{"formula": "rock-salt SnSe", "sg": "Fm-3m", "lab value": "SnSe (Pnma): transverse speed of sound 1250 m/s, or 1.25 km/s (ultrasonic pulse echo); SnSe (orthorhombic distorted rock salt, Pnma): Debye temperature 188 K (300 K); SnSe (α, Pnma): longitudinal speed of sound 2717 m/s", "xc": "PET-MAD-S 1.6 (machine-learned potential)", "polycrystalline longitudinal elastic wave velocity vl [km/s]": 3.766, "vt (polycrystal) [km/s]": 2.087, "elastic Debye temperature θD [K]": 229.5}
{"formula": "In2Ga2PAs2Sb", "sg": "Pmm2", "xc": "MACE-MPA-0 (machine-learned potential)", "polycrystalline longitudinal elastic wave velocity vl [km/s]": 4.141, "vt (polycrystal) [km/s]": 2.236, "elastic Debye temperature θD [K]": 246.7}
{"formula": "antiperovskite Sr3PbO", "xc": "PBE+D3(BJ)", "remark": "doubtful", "polycrystalline longitudinal elastic wave velocity vl [km/s]": 4.057, "vt (polycrystal) [km/s]": 2.531, "elastic Debye temperature θD [K]": 276.1}
{"formula": "double perovskite Cs2AgInBr6", "sg": "Fm-3m", "xc": "MACE-MPA-0 (machine-learned potential)", "remark": "doubtful: the cell is unstable against strain in DFT", "polycrystalline longitudinal elastic wave velocity vl [km/s]": 2.709, "vt (polycrystal) [km/s]": 1.410, "elastic Debye temperature θD [K]": 142.9}
{"formula": "Hf2TiSi3C6", "sg": "P31m", "xc": "PBE", "polycrystalline longitudinal elastic wave velocity vl [km/s]": 6.546, "vt (polycrystal) [km/s]": 3.381, "elastic Debye temperature θD [K]": 482.5}
{"formula": "InGaAl4N6", "sg": "Cm", "xc": "MACE-MPA-0 (machine-learned potential)", "polycrystalline longitudinal elastic wave velocity vl [km/s]": 8.201, "vt (polycrystal) [km/s]": 4.650, "elastic Debye temperature θD [K]": 679.7}
{"formula": "SrCaMg2O8", "sg": "P-1", "xc": "PBEsol", "polycrystalline longitudinal elastic wave velocity vl [km/s]": 6.568, "vt (polycrystal) [km/s]": 3.211, "elastic Debye temperature θD [K]": 476.5}
{"formula": "Th4O4SeS3", "sg": "I4mm", "xc": "PBEsol", "polycrystalline longitudinal elastic wave velocity vl [km/s]": 5.047, "vt (polycrystal) [km/s]": 2.728, "elastic Debye temperature θD [K]": 348.2}